Crystal	Theory	Remark	Result
P42/mnm TiO2(100) on Pm-3m CsPbBr3(100)	r²SCAN+rVV10	-	work of separation 0.332 J m⁻²; d<sub>min</sub> (film–substrate) 2.92 Å; interfacial dipole energy 1.06 eV
cubic BaZrO<sub>3</sub>(100)/monoclinic Ba<sub>2</sub>ZnO<sub>3</sub>(001) interface, lattice match 2	r²SCAN+rVV10	-	work of separation 1.46 J m⁻²; d<sub>min</sub> (film–substrate) 2.02 Å; interfacial dipole energy 0.745 eV
Fm-3m K2Te(111) on P-3m1 MgBe2N2(0001)	r²SCAN+rVV10	-	work of separation 0.290 J m⁻²; d<sub>min</sub> (film–substrate) 3.08 Å; interfacial dipole energy -0.876 eV
Pm-3m FeCo(110) on Fm-3m LiF(100)	r²SCAN+rVV10	this method failed a lab check: work of separation	work of separation 0.423 J m⁻²
monoclinic Ta<sub>2</sub>Se<sub>3</sub>(10-1)/trigonal La<sub>2</sub>O<sub>3</sub>(0001) interface	r²SCAN+rVV10	this method failed a lab check: work of separation	work of separation 0.849 J m⁻²
tetragonal MgF<sub>2</sub>(100)/orthorhombic Si<sub>2</sub>CN<sub>4</sub>(100) interface	r²SCAN+rVV10	-	work of separation 1.28 J m⁻²; d<sub>min</sub> (film–substrate) 1.63 Å; interfacial dipole energy 0.475 eV
orthorhombic PdSi(011)/rock-salt NaI(100) interface	r²SCAN+rVV10	this method failed a lab check: work of separation	work of separation 0.357 J m⁻²
cubic Ir(111)/hexagonal La<sub>10</sub>Si<sub>8</sub>O<sub>3</sub>(10-10) interface	r²SCAN+rVV10	-	work of separation 3.79 J m⁻²; d<sub>min</sub> (film–substrate) 2.35 Å; work function of Ir minus that of La<sub>10</sub>Si<sub>8</sub>O<sub>3</sub> 2.64 eV
tetragonal Ta<sub>2</sub>B(101)/rhombohedral B(10-11) interface	r²SCAN+rVV10	this method failed a lab check: work of separation	work of separation 4.80 J m⁻²
monoclinic CuAl(10-1)/hexagonal GaN(10-10) interface	r²SCAN+rVV10	this method failed a lab check: work of separation	work of separation 2.20 J m⁻²
chalcopyrite MgGeP<sub>2</sub>(100)/hexagonal ZnO(11-20) interface	r²SCAN+rVV10	-	work of separation 1.53 J m⁻²; d<sub>min</sub> (film–substrate) 1.63 Å; interfacial dipole energy 0.227 eV
Pnma CaSnO3(001) on F-43m ZnSe(110)	r²SCAN+rVV10	-	work of separation 1.20 J m⁻²; d<sub>min</sub> (film–substrate) 1.98 Å; interfacial dipole energy -0.810 eV
orthorhombic Co<sub>2</sub>Si(101)/cubic CuI(111)A interface, lattice match 2	r²SCAN+rVV10	this method failed a lab check: work of separation	work of separation 1.49 J m⁻²
Pnma SrSnO3(010) on F-43m ZnSe(100), fit 2	r²SCAN+rVV10	-	work of separation 1.21 J m⁻²; d<sub>min</sub> (film–substrate) 1.92 Å; interfacial dipole energy 0.244 eV
tetragonal TiAl(001)/hexagonal ZnO(10-10) interface	r²SCAN+rVV10	this method failed a lab check: work of separation	work of separation 3.25 J m⁻²
tetragonal MgF<sub>2</sub>(100)/cubic BeS(110) interface	r²SCAN+rVV10	-	work of separation 0.724 J m⁻²; d<sub>min</sub> (film–substrate) 1.53 Å; interfacial dipole energy -0.774 eV
TiO<sub>2</sub>(112) (I4<sub>1</sub>/amd)/cubic Si(100) interface	r²SCAN+rVV10	-	work of separation 1.38 J m⁻²; d<sub>min</sub> (film–substrate) 1.70 Å; interfacial dipole energy 0.128 eV
bcc Nb(110)/Td-WTe<sub>2</sub>(001) interface	r²SCAN+rVV10	-	work of separation 1.56 J m⁻²; d<sub>min</sub> (film–substrate) 2.76 Å; work function of Nb minus that of WTe<sub>2</sub> 0.107 eV
hexagonal Hf<sub>2</sub>S(0001)/orthorhombic V<sub>2</sub>B<sub>3</sub>(111) interface	r²SCAN+rVV10	-	work of separation 4.50 J m⁻²; d<sub>min</sub> (film–substrate) 2.26 Å; work function of Hf<sub>2</sub>S minus that of V<sub>2</sub>B<sub>3</sub> -0.317 eV
zinc-blende AlSb(110)/cubic ScAuSn(110) interface	r²SCAN+rVV10	-	work of separation 1.94 J m⁻²; d<sub>min</sub> (film–substrate) 2.71 Å; interfacial dipole energy -0.113 eV
cubic NaBr(110)/cubic TiCoSb(110) interface, lattice match 3	r²SCAN+rVV10	-	work of separation 0.568 J m⁻²; d<sub>min</sub> (film–substrate) 2.49 Å; interfacial dipole energy -1.78 eV
cubic KTaO<sub>3</sub>(110)/monoclinic LaTaO<sub>4</sub>(001) interface, lattice match 2	r²SCAN+rVV10	-	work of separation 1.17 J m⁻²; d<sub>min</sub> (film–substrate) 2.21 Å; interfacial dipole energy -1.71 eV
Pm-3m SrMg(110) on Pbcn Rh2S3(100)	r²SCAN+rVV10	this method failed a lab check: work of separation	work of separation 2.89 J m⁻²
monoclinic Al<sub>2</sub>O<sub>3</sub>(100)/TiO<sub>2</sub>(100) (P4<sub>2</sub>/mnm) interface	r²SCAN+rVV10	-	work of separation 0.812 J m⁻²; d<sub>min</sub> (film–substrate) 1.85 Å; interfacial dipole energy -0.527 eV